Computed values

ZrO2 (Pca21), In on Zr's site
functional: hybrid DFT (HSE06)
nearest-neighbour In–O distance, charge state +1: 2.03 angstrom
In dopant offset from the lattice site at q = +1: 0.29 angstrom
nearest-neighbour In–O distance, charge state -1: 2.10 angstrom
In dopant offset from the lattice site at q = -1: 0.05 angstrom

zinc blende gallium(III) arsenide (F-43m), hafnium incorporated on the gallium sublattice, charge +1, no free-carrier scattering
functional: HSE06 (partly with r2SCAN force constants) + T-matrix and Boltzmann transport
remark: the same calculation in r2SCAN missed its lab check on dopants that give free carriers; the defect's scattering is probably a little low; from a small supercell, whose images affect the defect strongly
threshold defect concentration (10% decrease in lattice thermal conductivity κ_lat, 300 K): 5e+18 cm⁻³
threshold defect concentration (50% decrease in lattice thermal conductivity κ_lat, 300 K): 1e+20 cm⁻³

gas-phase reaction Al(EtCp)Cl2 → AlCl2 + EtCp
functional: a collision-limit estimate on CCSD(T)//PBE0-D3(BJ) with Lindemann falloff
remark: not checked against measurements
upper bound on the rate constant as log10(k/s⁻¹), 300 °C, 100 Pa N2: -10.5

otherwise H-passivated (110) surface of Ge, band of the symmetric Si-H stretch of SiH3 bonded to Ge (one mode per cell) at the reacting site before the step SiH3* → SiH* + H2(g) (at two bonded surface atoms (Ge-SiH3 and Ge-H)), 1.4 nm² cell
functional: r2SCAN+rVV10
harmonic frequency: 2195 1/cm
Morse-estimated fundamental ν01: 2118 1/cm
harmonic frequency with H replaced by D: 1564 1/cm

low-density non-crystalline InGaZnO4 (mass density 5.24 g/cm³), O atom (bonded to 1 In, 1 Ga and 1 Zn; 3.90 Å from the defect) at interstitial H (charge -1; as a hydroxyl; nearest metals In at 2.5 Å, In at 2.7 Å, Zn at 2.8 Å, In at 2.8 Å and In at 3.1 Å)
functional: LAK on r2SCAN geometries
remark: such values missed their lab check; a learned potential made the glass; metals trap two of the electrons, and in HSE06 such forms are almost never as stable as charge +1; includes a lasting rearrangement of the glass; the sign means little, as η is near 1
¹⁷O QCC (C_Q): 4.85 MHz

α-cristobalite SiO2(101) slab bearing 4.9 NH2 per square nanometer of surface, cell's unreacted N-H bonds (10, held in place) around the step N-H* + Hf(NEtMe)4 → N-Hf(NEtMe)3* + HNEtMe, 1.6 nm² cell
functional: PBEsol Born charges
remark: not checked against measurements; one of several forms of this termination; the product may have lower forms; rough, from few k-points
total IR intensity of their stretching modes after the reaction step (electric field normal to the surface): 40 km/mol

Si(110) slab with one H adsorbed on each Si atom of the top layer, (tert-butyl)phosphine adsorbed, 1.25 nm² cell, gas at 10 Pa
functional: transition-state theory on HSE06-D3(BJ)//r2SCAN+rVV10
remark: not checked against measurements
lg θeq for molecular adsorption at 250 °C, with no reactions considered: -8.8

an isolated pair of neutral Sc and Pb atoms, lowest electronic state found, head-on collision, by centre-of-mass energy
functional: scalar-relativistic ωB97M-V
remark: not checked against measurements; lacks spin-orbit coupling, which matters here
r_min at 1 eV: 2.190 angstrom
r_min at 3 eV: 2.012 angstrom
r_min at 10 eV: 1.753 angstrom
r_min at 30 eV: 1.484 angstrom
r_min at 100 eV: 1.167 angstrom

Si-Si bond-breaking attack of HF2⁻(aq) on the Si(SiH3)2F-SiH3 cluster model of silicon, 3 further explicit waters, etchant at 1 mol/L, an alternative to the lowest path found, associative path
functional: r2SCAN-D4/SMD//B3LYP-D4
remark: this method missed its lab check; rough, as a constrained structure stands in for a saddle
Gibbs free energy barrier at 25 °C (largest rise from the reactants or any preceding minimum): 80.5 kJ mol⁻¹

platinum (Fm-3m), freestanding 0.69 nm thick membrane with (110) surface orientation, made, 5 atomic layers, 300 K, current along [1-10]
functional: PBEsol + non-self-consistent spin-orbit coupling
remark: not checked against measurements
ballistic conductance per unit width for a Fermi level shift of -0.2 eV: 12.8 G₀/nm
ballistic conductance per unit width for a Fermi level shift of -0.1 eV: 13.2 G₀/nm
ballistic conductance per unit width for a Fermi level shift of +0.1 eV: 12.7 G₀/nm
ballistic conductance per unit width for a Fermi level shift of +0.2 eV: 11.1 G₀/nm

Sc-doped wurtzite AlN with Sc on 8.33% of cation sites, stress-free, one quasi-random Al44Sc4N48 cell, lowest unconstrained path found for polarization reversal in 48 formula units
functional: r2SCAN+rVV10
remark: not checked against measurements
activation barrier for ferroelectric switching: 83.0 meV per formula unit

antimony-doped tetragonal Hf0.5Zr0.5O2 (space group P42/nmc) with Sb on 6.25% of its cation sites and compensating vacancies on 1.56% of its O sites, stress-free, one quasi-random Hf15Zr15Sb2O63 cell
functional: DFT (r2SCAN)
remark: not checked against measurements; the tetragonal cell is distorted, and is tetragonal only on average
direction-averaged optical permittivity: 4.97

initially clean β-Si3N4(10-10) surface after adsorption of 0.8 HF molecules per nm², 1.32 nm² cell
functional: r2SCAN+rVV10
remark: a rebuilt layer, which a real surface needn't reach; from a provisional projection
pre-modification mean ICOHP of the back bonds to Si that survive, at surface N that becomes bonded to 1 added H: -10.63 eV
mean ICOHP of remaining nitrogen–silicon back bonds after the modification at surface N attached to 1 added H: -8.66 eV

aqueous cleavage of the Sn-O bond of Sn(OH)3-OSn(OH)3 (a cluster model of SnO2) by oxalic acid, 3 further explicit waters, etchant at 1 mol/L, an alternative to the lowest path found, a path on which the metal first binds the new group
functional: ωB97M-V/SMD//B3LYP-D4
remark: this method missed its lab check; rough, as a constrained structure stands in for a saddle; the metal has fewer neighbors than in many solids, so may react far more easily than its film; the metal may hold too few waters; ωB97M-V's barriers on metals are below measured ones; forms with a further bridge, which can be much lower, were left out
Gibbs free energy barrier at 25 °C (largest rise from the reactants or any preceding minimum): 54.9 kJ mol⁻¹

the reactant complex of the gas-phase reaction MoO2Br2 + Si(NH2)3 → MoO2Br + SiBr(NH2)3, doublet; second reactant: a molecular model of a K centre, which is a threefold Si with an unpaired electron; surface modeled: silicon nitride
functional: ωB97X-D3(BJ)
S − ΣS(free reactants) at 298 K, 1 bar: -202.9 J/(mol K)
r(Mo–N) for the extra bond linking the two reactants: 2.43 angstrom
Mayer bond order of the extra molybdenum–nitrogen bond connecting the two reactant fragments: 0.32
q_Hirshfeld (first reactant fragment): -0.26 e
integrated spin density on the atoms of reactant 1: 0.07

the Si adatom on Si/Zr-terminated CuAl2-type Zr2Si(211), ideal cut, lowest-energy termination
functional: DFT (PBEsol)
remark: not checked against measurements; this ideal face wouldn't be stable in equilibrium
300 °C effective formation energy referred to the bulk crystal at stoichiometry: 0.12 eV

F-modified alpha-Al2O3(0001) carrying 15.3 bridging F per nm², after each of 2.2 O per nm² was replaced by 2 F, 1.37 nm² cell
functional: r2SCAN+rVV10
remark: a rebuilt layer, which a real surface needn't reach
average Bader charge before modification on lifted surface Al bonded to 2 added F: 2.62 e
mean q_Bader(Al) after modification, lifted surface Al bonded to 2 added F atoms: 2.64 e
mean length of the intact back bonds to F before the modification (lifted surface Al bonded to 2 F of the added atoms): 1.801 Å
mean length of the intact back bonds to F after the modification (lifted surface Al bonded to 2 F of the added atoms): 1.797 Å

thermal ALD of RhAl on Al/Rh-terminated RhAl(110) from RhCp(CO)2, then AlH3(N(CH3)3), doses: 10 Pa for 2 s then 100 Pa for 10 s, with 5 s purges
functional: a mean-field microkinetic model on RPBE//rev-vdW-DF2 (worse than guessing on published processes)
remark: this model missed its lab check; the model has no sink for the precursor's carbon, so any that stays limits growth; the cycles deposit an excess of the co-reactant's metal, off the film's composition, with solid C favoured; the amount may depend on the film's assumed reach; the co-reactant alone keeps depositing its own metal
net Al growth per cycle at 400 °C: 1.1e+07 atoms/nm²
net Rh growth per cycle at 400 °C: 12 atoms/nm²

monoclinic hafnium dioxide (P21/c), silver incorporated on the hafnium sublattice, net spin 1 μB at charge -2 and 0 μB at charge -3
functional: DFT (r2SCAN)
remark: the host also self-traps holes; such energies were too low in their lab check
vertical emission energy for recombination of a valence band hole with the defect in charge state -3: 1.41 eV
vertical hole photoionization energy of the defect in charge state -2: 3.49 eV

Ru on W(110)-supported pseudomorphic bilayer Pd (one adatom)
functional: r2SCAN+rVV10
remark: not checked against measurements; the adatom is metastable, as it's lower once it enters or rearranges the surface; a lower route may have been missed; the added element's arrangement is assumed
exchange diffusion barrier with a surface atom: 0.710 eV

interstitially incorporated O2 molecule in amorphous-phase In2O3, mean over sites beside voids, Fermi level at the conduction band minimum, against O2 gas
functional: HISS
remark: a learned potential made the glass; not checked against measurements, and a related check on crystals missed; without dispersion
energy required to form the defect in charge state 0: 1.09 eV
energy required to form the defect in charge state -1: 0.23 eV
energy required to form the defect in charge state -2: -0.29 eV

dissociation of adsorbed SiHBr into adsorbed SiBr and H on Mo(321)
functional: r2SCAN+rVV10//rev-vdW-DF2
remark: not checked against measurements
ΔE_rxn (species adsorbed separately): 0.34 eV

a bilayer of MoSSe (S-Mo-Se from the bottom) midway between AbA BaB and AbA CbC stacking, sites lettered from the bottom, anions in capitals
functional: rev-vdW-DF2
remark: not checked against measurements; sensitive to the choice of valence shells
energy relative to AbA BaB stacking: 23.09 meV per unit cell
interlayer spacing d (between the facing atomic planes): 3.230 angstrom

CH3N(CH3)CH2CHN(CH3)CH3 adsorption on Ni-terminated δ-Ni2Si(100), axes ordered b < a < c
functional: rev-vdW-DF2
shortest adsorbate-to-substrate N–Ni bond distance: 2.01 angstrom
shortest adsorbate-to-substrate C–Ni bond distance: 1.95 angstrom
longest intra-adsorbate C-N bond length: 1.49 angstrom
adsorbate C–C bond length: 1.51 angstrom

F⁻ production by DEA to gas-phase GaF2Cl with GaFCl as the neutral fragment
functional: CCSD(T)//ωB97X-D3(BJ)
remark: not checked against measurements
thermochemical reaction threshold ΔE(0 K): 1.93 eV

the reaction Ni(tmeda)* → Ni* + tmeda* on Ni(111), tmeda: tetramethylethylenediamine
functional: rev-vdW-DF2
remark: DFT didn't follow the whole path
stretched Ni-N bond length in the TS geometry (bond breaking): 2.83 angstrom
absolute value of the transition-state imaginary frequency, frozen slab: 62 1/cm
net Bader charge on the adsorbate in the activated complex: 0.11 e
ΔZPE‡ (forward): -0.08 eV

F⁻ production by DEA to gas-phase WO2F with WO2 as the neutral fragment
functional: r2SCAN-D4//ωB97X-D3(BJ)
remark: not checked against measurements
thermochemical reaction threshold ΔE(0 K): 3.07 eV

the gas-phase ion-pair formation e⁻ + SnH2(iPr) → SnH2⁻ + iPr⁺ + e⁻
functional: B2GP-PLYP-D3(BJ)//ωB97X-D3(BJ)
remark: not checked against measurements
thermochemical reaction threshold ΔE(0 K): 7.62 eV

C2H2(a) → 2 CH(a) over the Ni/Si-terminated NiSi(111) facet
functional: harmonic transition-state theory on optB88-vdW//rev-vdW-DF2
remark: the same calculation in rev-vdW-DF2 missed its lab check on barriers
log10(kf/s⁻¹) at 200 °C: -4.5
log10(kf/s⁻¹) at 300 °C: -1.4
log10(kf/s⁻¹) at 400 °C: 0.8
log10 of the backward rate constant in site⁻¹ s⁻¹ at 300 °C and unit coverages: -0.5
log10 of the reaction probability per incident gas molecule at 300 °C: 0.0

gaseous tetrakis(dimethylamino)germane (Ge(NMe2)4), C atom (bonded to 3 H and N; one of 8 alike), isolated molecule
functional: r2SCAN+rVV10
length of the shortest carbon–hydrogen bond: 1.09 angstrom
maximum bond distance r_max(C–H): 1.10 angstrom
d_C-N: 1.45 angstrom

pre-reactive complex in the gas-phase reaction of C6H5NH2 with Si(NH2)(OSiH3)3 to give NH3 and Si(OSiH3)3(NHC6H5), singlet; second reactant: a molecular model of an amino group on oxide; surface modeled: silicon oxynitride
functional: ωB97X-D3(BJ)
scissile H–N bond distance: 1.01 angstrom
MBO of the H–N bond that breaks in the reaction: 0.95
scissile Si–N bond distance: 1.71 angstrom
MBO of the Si–N bond that breaks in the reaction: 1.26
r(H–N) for the bond made in the reaction: 2.37 angstrom
MBO of the H–N bond that forms in the reaction: 0.03

Pca2₁ Hf0.5Zr0.5O2 with 6.25% Y on cation sites, compensated by vacancies on 1.56% of O sites, stress-free, one quasi-random Hf15Zr15Y2O63 cell, uniform polarization reversal with the polar and spacer layers swapping roles
functional: DFT (PBEsol)
remark: the same calculation in r2SCAN+rVV10 missed its lab check; real films switch at far lower fields
intrinsic coercive field from the maximum slope of the switching path, forward: 10.5 MV/cm
intrinsic Ec from the steepest slope of the path (backward): 8.4 MV/cm